Simulation summary

| compound | symmetry | system | method | remark | result |
|---|---|---|---|---|---|
| product complex of the gas-phase abstraction Co(tmeda)Cl2 + NH2 → Co(CH3N(CH2)CH2CH2N(CH3)CH3)Cl2 + NH3 | - | triplet; tmeda: tetramethylethylenediamine | r²SCAN-D4//ωB97X-D3(BJ) | not checked against measurements; spin-contaminated | ΔH_298 with respect to the isolated reactants -158.1 kJ/mol |
| TiCpCl3 adsorbed on Si/Ti-terminated C54-TiSi2(131) (axes a < b < c) | - | - | optB88-vdW//rev-vdW-DF2 | the same calculation in rev-vdW-DF2 missed its lab check on binding energies; some starts fell apart, so it may be short-lived | ΔG of adsorption at 200 °C and a pressure of 10 Pa, harmonic adsorbate model -1.44 eV; ΔG of adsorption at 300 °C and a pressure of 10 Pa, harmonic adsorbate model -1.16 eV; ΔG of adsorption at 400 °C and a pressure of 10 Pa, harmonic adsorbate model -0.87 eV |
| Si (silicon) | - | $\mathrm{In_{Si}}$–$\mathrm{Cr_{i}}$ complex, charge 0, spin 5/2, about C3v symmetry, nucleus: Si with 4 Si at 2.35 to 2.36 Å, 4.52 Å from the atom with the most spin, mean of 3 alike | HSE06 hybrid DFT | - | ∫(ρ↑ − ρ↓) dV over the atom's Voronoi cell 0.009 electrons; s-orbital spin population in the atom's PAW sphere 0.002 electrons; p-orbital spin population in the atom's PAW sphere 0.001 electrons; integrated d spin density inside the atomic PAW sphere 0.001 electrons |
| non-crystalline Zn$_{2}$SiO$_{4}$ | - | reaction Si-O + NH3 → Si-NH2 + H-O of one molecule with one Si-O bond, one site chosen for a low-lying TS, bond length 1.6 Å, attacked Si neighbors: 4 O, leaving O neighbors: 1 Si + 1 Zn, Si–O–Zn angle: 109° | r²SCAN on r²SCAN+rVV10 geometries | barely checked against measurements; a learned potential made the glass; other bonds change too; probably about 0.2 eV too low, to judge by coupled cluster on molecules; the search is unsure in glasses with a metal; leaves out any barrier to the bond's final parting; includes a lasting rearrangement of the glass | saddle-point energy (isolated molecule + pristine glass taken as zero) 0.57 eV |
| wurtzite AlN | P63mc | Cr on Al's site, charge 0, spin 3/2, about Cs symmetry, nucleus: Al with 4 N at 1.85 to 1.90 Å, 3.15 Å from the atom with the most spin, mean of 2 alike | r²SCAN on HSE06 geometries | the isotropic part lacks core polarization | isotropic ²⁷Al HFCC 5.44 MHz; ²⁷Al anisotropic hyperfine constant b (A∥ = a + 2b) 0.53 MHz |
| monoclinic hafnium oxide | P2$_{1}$/c, No. 14 | $\mathrm{Pb_{Hf}}$ | HSE06 hybrid DFT | - | Pb–O nearest-neighbour bond length for charge 0 2.09 Å; off-center displacement of Pb (charge state 0) 0.04 Å; Pb–O nearest-neighbour bond length for charge -2 2.23 Å; off-center displacement of Pb (charge state -2) 0.11 Å |
| reaction Al(acac)Cl2* → AlCl2* + acac* on Al/Cu-terminated θ-CuAl2(101) | - | acac: acetylacetonate | rev-vdW-DF2 | this method puts whole depositions too far uphill | ΔE$_{r}$ (each adsorbed species calculated separately) 0.37 eV |
| N$_{2}$H$_{4}$ adsorbed on Ru(10$\bar{1}$5) precovered with 2,4-dimethylpentadienyl at 1.2 per nm² | - | 1.69 nm² cell, dmpd: 2,4-dimethylpentadienyl | optB88-vdW//rev-vdW-DF2 | the same calculation in rev-vdW-DF2 missed its lab check on clean surfaces; the clean surface's cell may differ in width | adsorption energy penalty vs. the clean surface (positive = weaker binding) 0.30 eV |